First-principles data

At the r2SCAN+rVV10 level, La4As3F (Cmmm) shows a cell volume per atom of 27.0 Å^3/atom.